crystal	space group	case	functional	electron affinity (EA) [eV]
tetragonal AsFrNa₂S₄	I4̄2m	(100) slab, 14.4 Å film	hybrid DFT (HSE06)	3.05
tetragonal Ge₃SiSn₂	I4̄m2	(100) slab, 8.4 Å film, hydrogen-capped	DFT (r2SCAN)	3.63
Mg2GeO4	Pbam	(010) surface, 4.5 Å film	hybrid DFT (HSE06)	2.35
AgAs₂AuCa₂	-	(112̄0)-oriented slab, about 9 Å thick, with Cu for the outermost Ag	DFT-PBEsol	3.60